Simulation summary

monoclinic TaAsO₅ (C2/c) by GGA-PBEsol -> mean electron effective mass 0.80 electron masses
trigonal MgCd₂Cl₆ (P-31m), atomically thin sheet, 3 layers by r2SCAN+D3(BJ) -> mean electron effective mass 0.42 electron masses
WMoS2Se2 (Cm) by r²SCAN (remark: doubtful) -> mean electron effective mass 0.59 electron masses
monoclinic Hf₄ZrSe₁₀ (C2/m), atomically thin sheet, 2 layers by r2SCAN+D3(BJ) (remark: doubtful) -> mean electron effective mass 0.39 electron masses
monoclinic W₅S₆Se₄ (Cm), atomically thin sheet, 1 layer by PBE+D3(BJ) (remark: doubtful) -> mean electron effective mass 0.34 electron masses
monoclinic Hf₂ZrS₄Te₂ (C2/m) by r2SCAN+D3(BJ) (remark: doubtful) -> mean electron effective mass 0.66 electron masses
Cu2WS2Se2 (Fmm2), sheet, 2 layers by rev-vdW-DF2 (remark: doubtful: differences from other cells or methods may come from unequal k-meshes, smearings or other settings) -> mean electron effective mass 0.90 electron masses
monoclinic HfZrSe₄ (C2/m), atomically thin sheet, 1 layer by r2SCAN+D3(BJ) (remark: doubtful) -> mean electron effective mass 0.35 electron masses
orthorhombic CdMg₃Se₂Te₂ (Cmm2) by GGA-PBE -> mean electron effective mass 0.16 electron masses
triclinic SbI₃Cl₇F (P1) by PBE+D3(BJ) -> mean electron effective mass 2.00 electron masses
rhombohedral BiSbSe₂Te (R3m) by rVV10 -> mean electron effective mass 0.11 electron masses
monoclinic Nb₂O₅ (P2₁/m) by PBE+D3(BJ) (remark: doubtful) -> mean electron effective mass 1.03 electron masses [experiment: Nb2O5 (α): electron mass 4 m_e (oxygen-deficient, n-type, Seebeck effect)]
Y2Sc3InN6 (Cm) by LDA -> mean electron effective mass 0.33 electron masses
orthorhombic Al₂Ga₂P₃As (Amm2) by GGA-PBEsol -> mean electron effective mass 0.38 electron masses
monoclinic Na₃AgSb₄Se₇S (Cm) by r2SCAN+D3(BJ) -> mean electron effective mass 0.19 electron masses
triclinic In₂AlGa₂As₅ (P1) by GGA-PBEsol -> mean electron effective mass 0.02 electron masses
Al2In4As5P (P1) by GGA-PBE -> mean electron effective mass 0.03 electron masses
cubic NaO₃I (P2₁3) by PBE+D4 (remark: doubtful) -> mean electron effective mass 1.47 electron masses
orthorhombic Ge₂PBr (Pmn2₁), atomically thin sheet, 1 layer by LDA -> mean electron effective mass 0.17 electron masses
orthorhombic GeS (Pnma), sheet, 2 layers by LDA (remark: doubtful) -> mean electron effective mass 1.40 electron masses
triclinic Zn₄SnGeSi₂N₈ (P1) by WC -> mean electron effective mass 0.22 electron masses
orthorhombic CrOCl (Pmmn), atomically thin sheet, 2 layers by vdW-DF-C09 -> mean electron effective mass 0.90 electron masses
monoclinic BiSb₃Se₄Te₂ (Pm), atomically thin sheet, 2 layers by SCAN -> mean electron effective mass 0.11 electron masses
r-BN (R3m), atomically thin sheet, 1 layer by non-SCC DFTB+LJ (tight binding) -> mean electron effective mass 0.53 electron masses